[DD-PBE0 on HSE06 geometries] beta-Si3N4 [P63/m], P on Si's site next to interstitial H, charge +1, spin 1/2, about C1 symmetry, nucleus: N with 3 Si at 1.73 to 1.74 Å, 2.41 Å from the atom with the most spin (remark: this charge is never the stable one): ¹⁴N isotropic hyperfine coupling constant = 5.06 MHz, ¹⁴N anisotropic hyperfine constant b (A∥ = a + 2b) = 2.80 MHz, e²Qq/h (¹⁴N) = -2.28 MHz, Voronoi spin population of the atom = 0.044 electrons
[HSE06] h-BN, missing N atom (V_N), at the measured lattice, charge 0, spin 1/2, about Cs symmetry, nucleus: N with 3 B at 1.44 to 1.45 Å, 4.38 Å from the atom with the most spin, mean of 2 alike: ¹⁴N isotropic hyperfine coupling constant = 1.58 MHz, ¹⁴N anisotropic hyperfine constant b (A∥ = a + 2b) = 0.43 MHz, e²Qq/h (¹⁴N) = -0.09 MHz, Voronoi spin population of the atom = 0.009 electrons, net s-electron spin within the atom's projector augmented-wave sphere = 0.001 electrons, p-orbital spin population in the atom's PAW sphere = 0.004 electrons
[r²SCAN on HSE06 geometries] cubic GaAs, vacancy–N defect pair (V_Ga–N_As), charge -1, spin 1, about Cs symmetry, nucleus: N with 3 Ga at 1.92 Å, part of the defect, 4.34 Å from the atom with the most spin (remark: in a test radical the isotropic part was over 25% off the all-electron value): ¹⁴N isotropic hyperfine coupling constant = 0.83 MHz, ¹⁴N anisotropic hyperfine constant b (A∥ = a + 2b) = 0.59 MHz
[HSE06] wurtzite AlN [P6₃mc, no. 186], vacancy–O defect pair (V_Al–O_N), charge 0, spin 1, about Cs symmetry, nucleus: N with 3 Al at 1.82 to 1.83 Å, 3.36 Å from the atom with the most spin: ¹⁴N isotropic hyperfine coupling constant = 10.1 MHz, ¹⁴N anisotropic hyperfine constant b (A∥ = a + 2b) = 5.78 MHz, e²Qq/h (¹⁴N) = 1.40 MHz, ηQ = 0.01, Voronoi spin population of the atom = 0.240 electrons, net s-electron spin within the atom's projector augmented-wave sphere = 0.010 electrons
[PBEsol on HSE06 geometries] monoclinic HfO2 [P21/c], F on O's site next to interstitial N, charge +1, spin 1/2, on the O site with 3 Hf at a mean 2.08 Å, about C1 symmetry, nucleus: N with 1 O at 1.39 Å and 4 Hf at 2.20 to 2.92 Å, part of the defect and with the most spin (remark: this charge is never the stable one): ¹⁴N isotropic hyperfine coupling constant = 16.7 MHz, ¹⁴N anisotropic hyperfine constant b (A∥ = a + 2b) = 34.3 MHz, e²Qq/h (¹⁴N) = -5.53 MHz, Voronoi spin population of the atom = 0.652 electrons
[HSE06] wurtzite GaN [P6₃mc, no. 186], antisite Ga on the N sublattice (Ga_N), charge -1, spin 1/2, about Cs symmetry, nucleus: N with 4 Ga at 1.91 to 1.98 Å, 3.27 Å from the atom with the most spin: ¹⁴N isotropic hyperfine coupling constant = 9.19 MHz, ¹⁴N anisotropic hyperfine constant b (A∥ = a + 2b) = 1.46 MHz, e²Qq/h (¹⁴N) = -0.79 MHz, ηQ = 0.81, Voronoi spin population of the atom = 0.032 electrons, net s-electron spin within the atom's projector augmented-wave sphere = 0.003 electrons
[DD-PBE0 on HSE06 geometries] sinoite (Si₂N₂O), vacancy–Al defect pair (V_O–Al_Si), charge 0, spin 1/2, about C1 symmetry, nucleus: N with 2 Si at 1.69 to 1.70 Å and 1 Al at 1.80 Å, 3.88 Å from the atom with the most spin (remark: this charge is never the stable one): ¹⁴N isotropic hyperfine coupling constant = 9.12 MHz, ¹⁴N anisotropic hyperfine constant b (A∥ = a + 2b) = 1.42 MHz, e²Qq/h (¹⁴N) = -1.79 MHz, Voronoi spin population of the atom = 0.027 electrons
[r²SCAN on HSE06 geometries] diamond (C), H–N defect pair (Hᵢ–N_C), charge +1, spin 1/2, about C3v symmetry, nucleus: N with 1 H at 1.07 Å and 3 C at 1.49 Å, part of the defect, 2.27 Å from the atom with the most spin (remark: in a test radical the isotropic part was over 25% off the all-electron value): ¹⁴N isotropic hyperfine coupling constant = 58.0 MHz, ¹⁴N anisotropic hyperfine constant b (A∥ = a + 2b) = 15.7 MHz
[DD-PBE0 on HSE06 geometries] β-Ga₂O₃ [C2/m, no. 12], N–N defect pair (N_O–N_O), charge -1, spin 1/2, on the O site with 3 Ga at a mean 1.87 Å and the O site with 3 Ga at a mean 1.87 Å, about C2h symmetry, nucleus: N with 3 Ga at 1.85 to 1.90 Å, part of the defect and with the most spin, mean of 2 alike (remark: this charge is never the stable one): ¹⁴N isotropic hyperfine coupling constant = 52.4 MHz, ¹⁴N anisotropic hyperfine constant b (A∥ = a + 2b) = 24.4 MHz, e²Qq/h (¹⁴N) = 0.82 MHz, Voronoi spin population of the atom = 0.485 electrons
[PBEsol on HSE06 geometries] diamond cubic Si [Fd3̄m, no. 227], N–Ge defect pair (N_Si–Ge_Si), charge 0, spin 1/2, about C3v symmetry, nucleus: N with 3 Si at 1.84 Å, part of the defect, 3.09 Å from the atom with the most spin (remark: sensitive to the k-mesh): ¹⁴N isotropic hyperfine coupling constant = 43.3 MHz, ¹⁴N anisotropic hyperfine constant b (A∥ = a + 2b) = 1.45 MHz, e²Qq/h (¹⁴N) = -2.63 MHz, Voronoi spin population of the atom = 0.064 electrons
[HSE06] monoclinic ZrO2 [P21/c], N on O's site next to interstitial H, charge -1, spin 1/2, on the O site with 3 Zr at a mean 2.09 Å, about C1 symmetry, nucleus: N with 1 H at 1.03 Å and 3 Zr at 2.11 to 2.20 Å, part of the defect, 2.17 Å from the atom with the most spin (remark: this charge is never the stable one): ¹⁴N isotropic hyperfine coupling constant = -0.78 MHz, ¹⁴N anisotropic hyperfine constant b (A∥ = a + 2b) = -0.11 MHz, e²Qq/h (¹⁴N) = 2.69 MHz, ηQ = 0.14, Voronoi spin population of the atom = 0.004 electrons, p-orbital spin population in the atom's PAW sphere = -0.004 electrons
[DD-PBE0 on HSE06 geometries] θ-Al₂O₃ [C2/m, no. 12], N on the O site (N_O), charge +2, spin 1/2, on the O site with 3 Al at a mean 1.83 Å, about C1 symmetry, nucleus: N with 1 O at 1.38 Å and 2 Al at 1.91 to 2.08 Å, part of the defect and with the most spin: ¹⁴N isotropic hyperfine coupling constant = 33.8 MHz, ¹⁴N anisotropic hyperfine constant b (A∥ = a + 2b) = 38.3 MHz, e²Qq/h (¹⁴N) = -6.97 MHz, Voronoi spin population of the atom = 0.730 electrons
[r²SCAN on HSE06 geometries] 4H-SiC [P6₃mc, no. 186], H–N defect pair (Hᵢ–N_C), 4H polytype, charge +1, spin 1/2, on the quasi-cubic site of C, about Cs symmetry, nucleus: N with 4 Si at 1.89 to 1.92 Å, part of the defect, 2.3 Å from the atom with the most spin (remark: this charge is never the stable one; in a test radical the isotropic part was over 25% off the all-electron value): ¹⁴N isotropic hyperfine coupling constant = 8.07 MHz, ¹⁴N anisotropic hyperfine constant b (A∥ = a + 2b) = 1.22 MHz
[HSE06] α-quartz SiO₂ [P3₂21, no. 154], N on the O site (N_O), charge 0, spin 1/2, about C1 symmetry, nucleus: N with 2 Si at 1.70 to 1.71 Å, part of the defect and with the most spin: ¹⁴N isotropic hyperfine coupling constant = 23.2 MHz, ¹⁴N anisotropic hyperfine constant b (A∥ = a + 2b) = 39.9 MHz, e²Qq/h (¹⁴N) = 5.88 MHz, ηQ = 0.57, Voronoi spin population of the atom = 0.880 electrons, net s-electron spin within the atom's projector augmented-wave sphere = 0.019 electrons